Simulation summary

Task: estimate the optPBE-vdW result for a LaCoZn(10-10) slab (space group P-62m, no. 189) (18.2 Å slab).
Answer: density of states N(E) averaged over approximately EF ± 0.2 eV 0.642 states/eV per atom

Q: What does PET-OMat-S+D3(BJ) (machine-learned potential) give for a neutral Se-on-S antisite (site 1 of 4) in Sn5S8Se2 (space group P-3m1) (45-atom cell, from the pure elements)?
A: The formation energy is 0.27 eV.

Task: estimate the PET-OMAD-S (machine-learned potential) result for ordered Ba₀.₂Ca₀.₈Se (space group C2/m, no. 12).
Answer: polycrystalline shear modulus in the Voigt-Reuss-Hill approximation 29.21 GPa, Hill Young's modulus EH 72.29 GPa, largest normal-mode wavenumber at the simulation cell's Brillouin-zone center 218.2 cm^-1, polycrystalline Poisson's ratio ν (Hill average) 0.237, isotropic aggregate VP 4.482 km s⁻¹ and transverse sound velocity vt of the polycrystalline aggregate 2.630 km s⁻¹

Q: What does HSE06 give for the (11-20) surface of BaCo2F6 (space group P-31m) (5.3 Å film)?
A: The VBM depth below vacuum is 7.05 eV.

Task: estimate the LDA result for a neutral vacant Y site (VY) in YNiGa (space group Pnma, no. 62) (24-atom simulation cell, with respect to the elemental phases) (remark: doubtful: it includes the strain energy of another functional's geometry).
Answer: formation energy 3.81 eV

Task: estimate the optB88-vdW result for a neutral vacant Ba site (VBa) in Ba₂AgGa₄Ge₃ (space group P-4m2, no. 115) (calculated in a cell of 30 atoms).
Answer: density of states N(E) averaged over approximately EF ± 0.4 eV 0.355 states/eV per atom

Q: What does PET-MAD-S 1.6 (machine-learned potential) give for chalcopyrite AgTlS₂?
A: The cell volume per atom is 25.7 Å^3/atom.

Task: estimate the HSE06 result for a thin (110)-oriented layer of Sc₂FePt (with a thickness of about 11 Å) (remark: doubtful: the result may owe much to the strain of another method's geometry).
Answer: density of states N(E) averaged over approximately EF ± 0.2 eV 0.381 states/eV per atom

Q: What does DD-r2SCANH give for a neutral vacant Se site (VSe) (site 1 of 3) in Cd₄Zn₂S₃Se₃ (space group Cm, no. 8) (calculated in a cell of 36 atoms)?
A: The calculated width of the largest electronic gap close to EF is 2.767 eV and the calculated energy separation between the highest filled and lowest empty states is 2.767 eV.

Task: estimate the r2SCAN result for the (11-20) surface of Ge4C (space group R-3m) (7.4 Å film).
Answer: mean nearest-neighbour distance 2.141 Å, film thickness t from the outermost nuclear positions 6.727 Å and minimum distance between any two atoms 1.885 Å

Q: What does rVV10 give for a neutral S vacancy (site 4 of 6) in Ta3WS6Te2 (space group P1) (24-atom cell, from the pure elements)?
A: The formation energy is 3.00 eV.

Task: estimate the SOGGA result for In₄Ga₂Te₃Se₃ (space group Cm, no. 8).
Answer: electron effective mass m* 0.11 m₀

Task: estimate the r2SCAN result for an AuSn₃Sb(100) slab (space group P2₁/c, no. 14) (9.6 Å slab).
Answer: workfunction 4.35 eV

Q: What does HSE06+D3(BJ) give for RbO₈ (space group P4/mmm, no. 123)?
A: The density of states N(E) averaged over approximately EF ± 0.4 eV is 0.296 states/eV per atom.

Q: What does HSE06 give for a Zr₂ZnSi(010) slab (space group Amm2, no. 38) (9.5 Å slab)?
A: The density of states N(E) averaged over approximately EF ± 0.2 eV is 0.547 states/eV per atom.

Task: estimate the PBEsol+D3(BJ) result for Cd substituting for Cu (CdCu) in Cu₃AsS₄ (space group P-43m, no. 215) (sublattice concentration 1/12) (remark: doubtful: it includes the strain energy of another functional's geometry).
Answer: substitutional energy -0.07 eV

Q: What does PBEsol give for La₂PdSb₂ (space group P6₃mc, no. 186)?
A: The lattice constant a is 4.598 Å and the unit cell dimension c is 15.36 Å.

Q: What does MACE-MPA-0 (machine-learned potential) give for Ti₆NbMoCo₄ (space group I4/mmm, no. 139)?
A: The transverse sound velocity vt of the polycrystalline aggregate is 2.337 km s⁻¹ and the Debye temperature from elastic constants is 324.0 K.

Q: What does HSE06 give for Sr substituting for K (SrK) in KCa₂O₆I (space group R3, no. 146) (sublattice concentration 1/4)?
A: The calculated width of the largest electronic gap close to EF is 3.823 eV and the calculated energy separation between the highest filled and lowest empty states is 0.000 eV.

Task: estimate the r2SCAN+rVV10 result for W substituting for Nb (WNb) in TiNbSi₄ (space group C2/m, no. 12) (W doping level: 25%).
Answer: density of states N(E) averaged over approximately EF ± 0.4 eV 0.394 states/eV per atom

Task: estimate the HSE06 result for a TiPtSi₂(100) slab (space group Pmn2₁, no. 31) (6.0 Å slab).
Answer: workfunction 4.59 eV

Q: What does r2SCAN give for an Au₂Cu₂Sn₃Bi(11-20) slab (space group P3m1, no. 156) (4.3 Å slab)?
A: The surface energy γ is 0.62 J m-2.

Q: What does r2SCAN+rVV10 give for a Ta₃Ru₄Al(11-20) slab (space group R-3m, no. 166) (4.4 Å slab)?
A: The workfunction is 4.59 eV.

Task: estimate the HSE06 result for a (001)-oriented surface of lutetium phosphate (LuPO₄) (space group I4₁/a, no. 88) (11.0 Å slab).
Answer: VBM depth below vacuum 8.44 eV